First-principles data

When a neutral Te vacancy (site 2 of 3) in Y6GaTe5 [C2/m] (36-atom cell, from the pure elements) is calculated with r2SCAN+SOC (remark: doubtful: it includes the strain energy of another functional's geometry), the formation energy is 4.09 eV.
When a neutral lanthanum-on-platinum antisite defect (site 2 of 3) in Al1 La2 Pt4 Zn3 [P-4m2] (30 atoms per supercell, pure elements as reference) is calculated with r2SCAN+SOC (remark: doubtful: it includes the strain energy of another functional's geometry), the formation energy is 2.16 eV.
When a neutral sodium vacancy (site 1 of 2) in Bi1 I6 Na2 Tl1 [R3] (30 atoms per supercell, pure elements as reference) is calculated with DFT (PBEsol), the formation energy is 3.14 eV.
We ran HSE06 hybrid DFT on a neutral Se vacancy (site 6 of 7) in Ti2Pt2Se7Te [Pm] (24-atom cell, from the pure elements) (remark: doubtful: it includes the strain energy of another functional's geometry) and found that its formation energy is 1.81 eV.